Computed values

Ba4Ti3O10 member of the Ruddlesden-Popper homologous series, (001) film, in-plane biaxial strain of 0%, space group No. 42 (Fmm2), axes of the ideal parent RP cell, a ≤ b
functional: DFT-PBEsol
remark: the same calculation in PBEsol on the r2SCAN+rVV10 structure missed its lab check
high-frequency dielectric constant along a: 5.64
ε_∞ along b: 5.64
electronic (ion-clamped) permittivity along c: 5.65

perovskite SrTiO3 with 1 Ba for Sr and 1 Hf for Ti in 8 formula units, one quasi-random cell, stress-free, space group R3, pseudocubic axes a ≤ b ≤ c
functional: DFT-PBEsol
remark: the same calculation in PBEsol on the r2SCAN+rVV10 structure missed its lab check
high-frequency dielectric constant along a: 5.78
ε_∞ along b: 5.78
electronic (ion-clamped) permittivity along c: 5.78

rs-MgO (16-f.u. supercell, 8 Mg replaced with Be), stress-free I41/a structure, most stable ordering found, pseudocubic frame with a ≤ b ≤ c
functional: DFT-PBEsol
remark: the same calculation in PBEsol on the r2SCAN+rVV10 structure missed its lab check; the rock-salt cell is probably only metastable; the rock-salt cell is far from its ideal form
high-frequency dielectric constant along a: 3.01
ε_∞ along b: 3.00
electronic (ion-clamped) permittivity along c: 3.00

rutile TiO2 with 2 Ti replaced by Al and 1 by Mo in a supercell of 16 formula units, energetically most favorable arrangement found, stress-free monoclinic cell (Cm), referred to ideal rutile axes with a ≤ b
functional: DFT-PBEsol
remark: the same calculation in PBEsol on the r2SCAN+rVV10 structure missed its lab check
high-frequency dielectric constant along a: 6.76
ε_∞ along b: 6.76
electronic (ion-clamped) permittivity along c: 8.04

rutile TiO2 with 1 Dy for Ti and 1 interstitial H in 16 formula units, lowest arrangement found, stress-free, space group P1, the ideal rutile cell's axes a ≤ b
functional: DFT (LDA)
remark: the same calculation in PBEsol on the r2SCAN+rVV10 structure missed its lab check; the rutile cell can't hold a distortion that may lower it
high-frequency dielectric constant along a: 6.96
ε_∞ along b: 6.98
electronic (ion-clamped) permittivity along c: 8.14

Ruddlesden-Popper Sr4Ti3O10 with 1 Ca for Sr in 2 formula units, stress-free, space group P1, the ideal Ruddlesden-Popper cell's axes a ≤ b
functional: DFT (LDA)
remark: the same calculation in PBEsol on the r2SCAN+rVV10 structure missed its lab check
high-frequency dielectric constant along a: 5.74
ε_∞ along b: 5.75
electronic (ion-clamped) permittivity along c: 5.53

8-formula-unit perovskite BaTiO3 cell containing 2 N in place of O and 1 vacant O site, stress-free P1 cell, most stable ordering found, pseudocubic frame with a ≤ b ≤ c
functional: DFT (LDA)
remark: the same calculation in PBEsol on the r2SCAN+rVV10 structure missed its lab check
high-frequency dielectric constant along a: 6.49
ε_∞ along b: 6.62
electronic (ion-clamped) permittivity along c: 6.26

Ca5Zr4O13 member of the Ruddlesden-Popper homologous series, stress-free crystal, space group 36 (Cmc21), undistorted RP cell directions, a no longer than b
functional: PBEsol on r²SCAN+rVV10 geometries
remark: this method missed its lab check
high-frequency dielectric constant along a: 4.54
ε_∞ along b: 4.54
electronic (ion-clamped) permittivity along c: 4.44

BaZrO3 perovskite (1 W_Zr + 1 Ba vacancy per 8 f.u.), stress-free R3m structure, most stable ordering found, pseudocubic frame with a ≤ b ≤ c
functional: DFT-PBEsol
remark: the same calculation in PBEsol on the r2SCAN+rVV10 structure missed its lab check
high-frequency dielectric constant along a: 5.00
ε_∞ along b: 5.00
electronic (ion-clamped) permittivity along c: 5.00

Ruddlesden-Popper Sr4Ti3O10 supercell (2 f.u.) containing 1 La on the Sr sublattice and 1 Sc on the Ti sublattice, lowest-energy arrangement among those sampled, no residual stress, space group P1, a ≤ b on the ideal Ruddlesden-Popper lattice
functional: DFT (LDA)
remark: the same calculation in PBEsol on the r2SCAN+rVV10 structure missed its lab check; the Ruddlesden-Popper cell can't hold tilts that may lower it
high-frequency dielectric constant along a: 5.45
ε_∞ along b: 5.51
electronic (ion-clamped) permittivity along c: 5.30